Formula, Symmetry, System, Functional, Remark, Result, measured
O6Pt2Ti, "P42/mnm, No. 136", -, r2SCAN+U, -, shear modulus 85 GPa; Young's modulus 229 GPa, -
MoO18Sr6V5, "P-3m1, No. 164", "wavelength: 633, thickness: 10", DFT-r2SCAN, -, least plasma energy over polarisations 0.43 eV; ratio of the second-greatest to the greatest of the three principal plasma energies 0.72; width of the clear window above the lowest plasmon 0.00 eV; reflectance at 633 nm 11 %; plasmonic quality −ε1/ε2 at 633 nm 0.00; lightness L* 33, -
O12Pt3Sb2Tl2, "C2/m, No. 12", temperature: 300, Boltzmann equation in r2SCAN+rVV10, -, "mean lattice thermal conductivity at 300 K by the Boltzmann equation in r2SCAN 34.43 W/(m K); lattice thermal conductivity in its worst direction at 300 K by the Boltzmann equation in r2SCAN 0.40 W/(m K); ratio of the lattice thermal conductivity in r2SCAN with dispersion forces at 300 K in the best direction to that in the worst 141.0; mean width of the phonons, as a share of their frequency, in r2SCAN with dispersion forces at 300 K 1.0 %; share of the lattice thermal conductivity that is tunnelling between modes at 300 K by the Boltzmann equation in r2SCAN 3.00 %", -
LiGa4GeO8, F-43m, -, G0W0 from r2SCAN, -, narrowing of the bands at the Fermi level by G0W0 from r2SCAN -4 %; occupied bandwidth by G0W0 from r2SCAN 2.32 eV; quasiparticle weight Z at the Fermi level by G0W0 from r2SCAN 0.56, -
Al5CoY, "P4/mmm, No. 123", -, DFT-r2SCAN, -, formation energy -0.45 eV per atom, -
GaPSZn, "R3m, No. 160", "temperature: 300, grain: 20", DFT-r2SCAN, -, lattice thermal conductivity in its best direction at 300 K by the Boltzmann equation in r2SCAN 33.10 W/(m K); mean lattice thermal conductivity with one isotope of each element at 300 K by the Boltzmann equation in r2SCAN 32.67 W/(m K); share of the heat-carrying phonons' scattering that is by four-phonon collisions at 300 K by the Boltzmann equation in r2SCAN 10.7 %; free path beyond which half of the heat is carried at 300 K by the Boltzmann equation in r2SCAN 415.9 nm; lattice thermal conductivity along a at 300 K by the Boltzmann equation in r2SCAN 30.31 W/(m K); lattice thermal conductivity along b at 300 K by the Boltzmann equation in r2SCAN 30.31 W/(m K), -
Sc2GeS5, Imm2, (010) surface, DFT-r2SCAN, may be polar, surface energy 1.22 J/m², -
MgAl2SiN4, P21, -, DFT-r2SCAN, -, hydrostatic piezoelectric coefficient 0.9 pC/N; least principal strain coefficient in a field along the polar axis -2.4 pC/N; largest piezoelectric shear coefficient 6.7 pC/N; largest coupling of a shear thickness vibration 7.0 %, -
O4VY, "I41/amd, No. 141", temperature: 300, Boltzmann equation in r2SCAN, -, "mean lattice thermal conductivity at 300 K by the Boltzmann equation in r2SCAN 9.29 W/(m K); lattice thermal conductivity in r2SCAN at 300 K in the worst direction 8.20 W/(m K); ratio of the best direction's lattice thermal conductivity to the worst's at 300 K by the Boltzmann equation in r2SCAN 1.41; mean width of the phonons, as a share of their frequency, at 300 K by the Boltzmann equation in r2SCAN 1.86 %; share of the lattice thermal conductivity that is tunnelling between modes at 300 K by the Boltzmann equation in r2SCAN 4.89 %", "thermal conductivity 9.5 W/(m K) (single crystal, along c, undoped, approximate literature average)"
CsSc2TaO6, R-3, -, DFT-r2SCAN, -, magnetic moment 0.00 μB per atom, -
LaO, Fm-3m, (311) surface, DFT-PBEsol, -, surface energy 1.16 J/m², -
BiNd2O2, "P-3m1, No. 164", (01-12) facet, r2SCAN+rVV10, -, work function 3.58 eV, -